Simulation summary

Ga2Co4Y2La (C2/m, No. 12) was studied in PBEsol+DMFT, where its largest screened d-shell local moment in the paramagnetic phase equals 0.444 Bohr magnetons, its largest unscreened (instantaneous) d-shell local moment equals 1.504 Bohr magnetons and its mass enhancement factor equals 1.550. Sc5Ni (P63/mmc) was studied in PBEsol+DMFT, where its largest screened d-shell local moment in the paramagnetic phase equals 0.030 Bohr magnetons, its largest unscreened (instantaneous) d-shell local moment equals 1.010 Bohr magnetons and its mass enhancement factor equals 1.009. Within PBEsol+DMFT, ordered MgMnS1.5Se0.5 (R3m, No. 160) (remark: not the ground state) is found to have a largest screened d-shell local moment in the paramagnetic phase of 4.806 Bohr magnetons and a largest unscreened (instantaneous) d-shell local moment of 4.826 Bohr magnetons. Within PBEsol+DMFT, LiNi5P (P4/mmm, No. 123) (+3% axial strain in the [110] direction) is found to have a largest screened d-shell local moment in the paramagnetic phase of 0.335 Bohr magnetons, a largest unscreened (instantaneous) d-shell local moment of 0.994 Bohr magnetons and a mass enhancement factor of 1.719. Ga2CuFe (P4/mmm, No. 123) was studied in PBEsol+DMFT, where its largest screened d-shell local moment in the paramagnetic phase equals 1.077 Bohr magnetons, its largest unscreened (instantaneous) d-shell local moment equals 1.924 Bohr magnetons and its mass enhancement factor equals 2.755. NiRuTi2As2 (I-42d, No. 122) was studied in PBEsol+DMFT, where its largest screened d-shell local moment in the paramagnetic phase equals 0.031 Bohr magnetons and its largest unscreened (instantaneous) d-shell local moment equals 1.570 Bohr magnetons. Within PBEsol+DMFT, AlTa2Ti3C2 (P3m1, No. 156) (keeping the Zr3Ta2AlC2 lattice) is found to have a largest screened d-shell local moment in the paramagnetic phase of 0.474 Bohr magnetons, a largest unscreened (instantaneous) d-shell local moment of 1.734 Bohr magnetons and a mass enhancement factor of 1.226. Rh3Mn2In (P4/mmm, No. 123) (+1.6% axial strain in the [001] direction) was studied in PBEsol+DMFT, where its largest screened d-shell local moment in the paramagnetic phase equals 3.822 Bohr magnetons and its largest unscreened (instantaneous) d-shell local moment equals 3.949 Bohr magnetons. PdMn6Fe (Pmm2, No. 25) was studied in PBEsol+DMFT, where its largest screened d-shell local moment in the paramagnetic phase equals 0.686 Bohr magnetons, its largest unscreened (instantaneous) d-shell local moment equals 2.204 Bohr magnetons and its mass enhancement factor equals 1.728. Al2PtNiCo3Ti3 (Cm, No. 8) (ε = -3.6% along [010], all other strain components zero) was studied in PBEsol+DMFT, where its largest screened d-shell local moment in the paramagnetic phase equals 0.524 Bohr magnetons, its largest unscreened (instantaneous) d-shell local moment equals 1.603 Bohr magnetons and its mass enhancement factor equals 1.529. Within PBEsol+DMFT, Fe4TiMg (F-43m, No. 216) (ε = +1% along [111], all other strain components zero) is found to have a largest screened d-shell local moment in the paramagnetic phase of 0.926 Bohr magnetons, a largest unscreened (instantaneous) d-shell local moment of 1.971 Bohr magnetons and a mass enhancement factor of 2.282. Within PBEsol+DMFT, MnRuLaSi2 (C2, No. 5) is found to have a largest screened d-shell local moment in the paramagnetic phase of 2.953 Bohr magnetons and a largest unscreened (instantaneous) d-shell local moment of 3.255 Bohr magnetons. Within PBEsol+DMFT, Pd3Se2 (Cmcm) (on the lattice of Ni3Se2) is found to have a largest screened d-shell local moment in the paramagnetic phase of 0.030 Bohr magnetons, a largest unscreened (instantaneous) d-shell local moment of 0.792 Bohr magnetons and a mass enhancement factor of 1.042. Within PBEsol+DMFT, Ti3Si (Fm-3m, No. 225) is found to have a largest screened d-shell local moment in the paramagnetic phase of 0.698 Bohr magnetons, a largest unscreened (instantaneous) d-shell local moment of 1.738 Bohr magnetons and a mass enhancement factor of 1.520. Within PBEsol+DMFT, FeSeO (P21/c, No. 14) (at 5 gigapascals) (remark: doubtful: the result may owe much to the strain of another method's geometry) is found to have a largest screened d-shell local moment in the paramagnetic phase of 0.090 Bohr magnetons. Within PBEsol+DMFT, Al5Co2Mn (I4/mmm, No. 139) is found to have a largest screened d-shell local moment in the paramagnetic phase of 1.971 Bohr magnetons and a largest unscreened (instantaneous) d-shell local moment of 2.568 Bohr magnetons. Within PBEsol+DMFT, FeKSe3 (R-3m, No. 166) is found to have a largest screened d-shell local moment in the paramagnetic phase of 0.767 Bohr magnetons and a largest unscreened (instantaneous) d-shell local moment of 1.903 Bohr magnetons. Within PBEsol+DMFT, Co3Fe (Pmmn, No. 59) (at 5 gigapascals) is found to have a largest screened d-shell local moment in the paramagnetic phase of 1.333 Bohr magnetons, a largest unscreened (instantaneous) d-shell local moment of 2.169 Bohr magnetons and a mass enhancement factor of 2.040. MnSc2C2 (C2/m, No. 12) was studied in PBEsol+DMFT, where its largest screened d-shell local moment in the paramagnetic phase equals 0.327 Bohr magnetons, its largest unscreened (instantaneous) d-shell local moment equals 1.891 Bohr magnetons and its mass enhancement factor equals 1.231. Within PBEsol+DMFT, AlFe2Hf (P4/mmm, No. 123) (P4/mmm configuration, 33% heteroatomic pairs) is found to have a largest screened d-shell local moment in the paramagnetic phase of 0.395 Bohr magnetons, a largest unscreened (instantaneous) d-shell local moment of 1.705 Bohr magnetons and a mass enhancement factor of 1.507. Within PBEsol+DMFT, NiGeTe2 (P4/nmm, No. 129) is found to have a largest screened d-shell local moment in the paramagnetic phase of 0.016 Bohr magnetons, a largest unscreened (instantaneous) d-shell local moment of 0.637 Bohr magnetons and a mass enhancement factor of 1.009. Within PBEsol+DMFT, HfTiBr6 (P-31m) (+4.5% biaxial strain in the (11-20) plane, other dimensions held) is found to have a largest screened d-shell local moment in the paramagnetic phase of 1.768 Bohr magnetons and a largest unscreened (instantaneous) d-shell local moment of 2.022 Bohr magnetons. Within PBEsol+DMFT, Sn2Mn2LaN (Cmmm, No. 65) (keeping the LaMn2Ge2N lattice) is found to have a largest screened d-shell local moment in the paramagnetic phase of 2.265 Bohr magnetons and a largest unscreened (instantaneous) d-shell local moment of 2.764 Bohr magnetons. Mn2HfCa3O9 (P-3m1, No. 164) (keeping the Sr3HfMn2O9 lattice) was studied in PBEsol+DMFT, where its largest screened d-shell local moment in the paramagnetic phase equals 2.930 Bohr magnetons and its largest unscreened (instantaneous) d-shell local moment equals 3.137 Bohr magnetons.